First-principles data

Ge4SiC [P3m1] was studied in r2SCAN, where its lattice parameter a equals 3.722 Å, its lattice parameter c equals 9.255 Å, its ρ equals 4.944 g/cc, its mean nearest-neighbour distance equals 2.215 Å, its shortest Ge–neighbor distance in the first coordination shell equals 2.008 Å and its longest Ge–X distance (X = first-shell neighbor) equals 2.418 Å.
Within PBEsol, PbSbSe2I [C2/m] (under 4.5 GPa pressure) is found to have a hole conductivity effective mass (directional harmonic mean) of 0.401 mₑ.